Crystal  Case  Functional  Remark  Result
a regular Si-Si bond near the interface of SiO2 on relaxed Si0.25Ge0.75(001)  0.7 Å into the Si0.25Ge0.75 from interface 2, total charge 0, reaction: Si-Si + H2O → Si-OH + H-Si  RPBE  one path at one site in one model; the bonds that change differ from those named; the reactants have a lower arrangement; not checked against measurements  IS energy referenced to the separated reactants, neutral site and gas-phase H2O 0.71 eV
non-defective Si-O bond near the SiO2-on-Si0.75Ge0.25(001) interface (Si0.75Ge0.25 strained to Si)  0.8 Å into the amorphous SiO2 from interface 1, total charge 0, reaction: Si-O + H2O → Si-OH + H-O  HISS  one path at one site in one model; the bonds that change differ from those named; not checked against measurements  IS energy referenced to the separated reactants, neutral site and gas-phase H2O -0.08 eV; transition-state energy relative to the isolated neutral site and gas-phase H2O 2.10 eV; formation energy of the final state from the neutral site and gas-phase H2O 1.59 eV
O vacancy near the interface of Al-doped HfO2/SiO2 on Si(001)  0.8 Å into the amorphous SiO2 from interface 2, the first interface of SiO2 with HfO2, total charge 0, reaction: Si-Si + H2O → Si-OH + H-Si  RPBE  one path at one site in one model; an end point may not be fully relaxed; not checked against measurements  IS energy referenced to the separated reactants, neutral site and gas-phase H2O 0.75 eV; transition-state energy relative to the isolated neutral site and gas-phase H2O 2.32 eV; formation energy of the final state from the neutral site and gas-phase H2O -0.07 eV
a regular C-O bond near the interface of SiO2 on 4H-SiC(1-100)  0.4 Å into the amorphous SiO2 from interface 1, total charge 0, reaction: C-O + H2O → C-OH + H-O  r2SCAN+rVV10  one path at one site in one model; may include a change elsewhere in the stack; the reactants have a lower arrangement; not checked against measurements  IS energy referenced to the separated reactants, neutral site and gas-phase H2O 0.14 eV